Simulation summary

According to HSE06, monoclinic Ba₂CuAgCd₂S₅ (Cm) (biaxially strained by +2.25% in the (001) plane) has a lattice parameter along the a axis of 14.88 Å, a lattice parameter b of 4.276 Å, a length of lattice vector c of 9.480 Å, a calculated density of 5.104 g/cc, an average nearest-neighbor distance of 2.608 Å and a shortest Cu–neighbor distance in the first coordination shell of 2.317 Å.
According to r2SCAN+D3(BJ), orthorhombic calcium scandate (Cmcm) has an enthalpy of formation of -3.75 eV/atom.